Simulation summary

Q: What does rev-vdW-DF2//r2SCAN+rVV10 give for C₂H₂ adsorbed on H-terminated Si(100)-(2×1) with one H per dimer atom (coverage 0.85 per nm², reacted: 2 of its C on 1 Si, inserted into a surface bond, and in the surface 1 Si-Si bond opened) (remark: not checked against measurements; other products may be lower)?
A: The adsorption energy of the reacted state relative to the gas-phase molecule (negative if exothermic) is -2.05 eV.

Task: estimate the HSE06-D3//r2SCAN+rVV10 result for acetylacetone (enol) adsorbed on hydroxylated monoclinic HfO2(001), with 7.6 bridging OH per nm² (coverage 0.95 per nm², reacted: split into C5H7O2 (on Hf) and H (on O), 1 O-H bond opened) (remark: not checked against measurements; other products may be lower).
Answer: adsorption energy of the reacted state relative to the gas-phase molecule (negative if exothermic) -1.45 eV

Task: estimate the HSE06-D3//r2SCAN+rVV10 result for SiCl₂ adsorbed on the α-cristobalite SiO₂ (101) surface with 2.4 OSiMe3 nm⁻² and 2.4 OH nm⁻² (coverage 0.61 per nm², reacted: SiCH3Cl2 (with CH3 from the surface, on Si)) (remark: not checked against measurements; one of several forms of this termination; other products may be lower).
Answer: adsorption energy of the reacted state relative to the gas-phase molecule (negative if exothermic) -2.04 eV